[HSE06 ΔSCF on r2SCAN+rVV10 geometries] p(2×2) asymmetric-dimer reconstruction of clean Ge(100), surface Ge atom (bonded to 3 Ge, and to Ga of the adsorbate; 0.3 Å below the adsorbate-free surface's top heavy atom) beside reacted GaMe3 (split into C2H6Ga (on Ge) and CH3 (on Ge)), adsorbed at a surface density of 0.78 × 10¹⁴ per cm² (remark: its lab check passed, but had no case like this; a 3p hole stands in for the 3d one; other products may be lower): Ge 3d5/2 core-electron binding energy (CEBE) from the adsorbate-free substrate's vacuum level on a scale anchored to one measured line = 33.71 eV, binding energy offset of the germanium 3d5/2 photoemission peak from the substrate's own peak = -0.11 eV
[r2SCAN ΔSCF on r2SCAN+rVV10 geometries] Si0.5Ge0.5(100)-(2×1) with the dangling bond of every dimer atom saturated by one H, surface Ge atom (bonded to H and 2 Ge, and to Ga of the adsorbate; 0.2 Å above the adsorbate-free surface's top heavy atom) beside reacted GaMe3 (split into C2H6Ga (on Ge) and CH3 (on Si)), adsorbed at a surface density of 0.82 × 10¹⁴ per cm² (remark: its lab check passed, but had no case like this; one random arrangement of the alloy; a 3p hole stands in for the 3d one; other products may be lower): Ge 3d5/2 core-electron binding energy (CEBE) from the adsorbate-free substrate's vacuum level on a scale anchored to one measured line = 33.64 eV, binding energy offset of the germanium 3d5/2 photoemission peak from the substrate's own peak = 0.01 eV, initial-state term of ΔE_B(Ge 3d5/2) relative to the substrate line = -0.19 eV, Ge 3d5/2 final-state shift vs. the substrate line = 0.20 eV